{"compound": "adsorbate-free (111) surface of CoSi2 with Si/Co/Si as its top three atomic layers", "system": "C atom (bonded to 3 H and N; one of 8 alike) of intact adsorbed Sn(NMe2)4, at a coverage of 0.91/nm²", "method": "PBEsol ΔSCF on r²SCAN+rVV10 geometries", "remark": "its lab check passed, but had no case like this; partly dissociated, with a bond stretched by over 18%; at best metastable, as a reacted form is lower", "EB(C 1s) (EF = 0, calibrated to one experimental line) [eV]": 285.34}
{"compound": "pristine TiN(100)", "system": "C atom (bonded to 2 H, C and Al; one of 2 alike) of intact adsorbed AlEt3, at a coverage of 0.86/nm²", "method": "RPBE ΔSCF on r²SCAN+rVV10 geometries", "remark": "its lab check passed, but had no case like this; the hole is probably overscreened in this small cell", "EB(C 1s) (EF = 0, calibrated to one experimental line) [eV]": 284.52}
{"compound": "hydroxylated monoclinic HfO2(-111), with 2.3 terminal OH and 2.3 bridging OH per nm²", "system": "C atom (bonded to 2 H and 2 C; one of 2 alike) of intact adsorbed tricarbonyl(1,3-cyclohexadiene)ruthenium, coverage 0.76 per nm²", "method": "HSE06 ΔSCF on r²SCAN+rVV10 geometries", "remark": "its lab check passed, but had no case like this", "C 1s binding energy (referenced to the vacuum level of the adsorbate-free surface, calibrated to one measured line) [eV]": 290.46}
{"compound": "(101)-oriented α-cristobalite SiO2 with a single-silanol surface concentration of 4.9 × 10¹⁴ cm⁻²", "system": "C atom (in C8H19N2OW; bonded to 3 H and C; one of 6 alike) of the adsorbed product of the step O-W(NtBu)2(NMe2)* + H2O → O-W(NtBu)2(OH)* + HNMe2 (earlier: W(NtBu)2(NMe2)2 binds at O-H and loses NMe2 as HNMe2), at a coverage of 0.61/nm²", "method": "r²SCAN ΔSCF on r²SCAN+rVV10 geometries", "remark": "its lab check passed, but had no case like this; the product may have lower forms", "C 1s binding energy (referenced to the vacuum level of the adsorbate-free surface, calibrated to one measured line) [eV]": 289.93}
{"compound": "AlN(0001) with three NH2 and one NH3 per four outermost Al atoms, one on each", "system": "C atom (bonded to 3 H and C; one of 2 alike) of intact adsorbed AlMe2(OiPr), at a coverage of 1.00/nm²", "method": "r²SCAN ΔSCF on r²SCAN+rVV10 geometries", "remark": "its lab check passed, but had no case like this; the slab has an unscreened polarization field; the slab's own field lowers the top's lines by roughly 0.55 eV against the substrate's", "C 1s binding energy (referenced to the vacuum level of the adsorbate-free surface, calibrated to one measured line) [eV]": 288.82}
{"compound": "pristine RuAl(110)", "system": "C atom (in C8H10O2Ru; bonded to 3 H and C; one of 2 alike) of reacted tricarbonyl(2,3-dimethylbutadiene)ruthenium (split into C8H10O2Ru (on Al and Ru) and CO (on Ru)), at a coverage of 1.00/nm²", "method": "PBEsol ΔSCF on r²SCAN+rVV10 geometries", "remark": "its lab check passed, but had no case like this; other products may be lower; a charge-transfer final state, so the main line may lie higher", "EB(C 1s) (EF = 0, calibrated to one experimental line) [eV]": 284.66}
{"compound": "clean W(110) surface", "system": "C atom (bonded to 2 H and C, and to 3 W of the surface) of intact adsorbed (2,4-dimethylpentadienyl)(ethylcyclopentadienyl)ruthenium, at a coverage of 0.88/nm²", "method": "r²SCAN ΔSCF on r²SCAN+rVV10 geometries", "remark": "its lab check passed, but had no case like this; partly dissociated, with a bond stretched by over 18%", "EB(C 1s) (EF = 0, calibrated to one experimental line) [eV]": 284.76}
{"compound": "clean Cu(111) surface", "system": "C atom (in CH3; bonded to 3 H, and to 3 Cu of the surface) of reacted ZnMe2 (split into CH3Zn (on Cu) and CH3 (on Cu)), at a coverage of 1.14/nm²", "method": "r²SCAN ΔSCF on r²SCAN+rVV10 geometries", "remark": "its lab check passed, but had no case like this; other products may be lower", "EB(C 1s) (EF = 0, calibrated to one experimental line) [eV]": 283.59}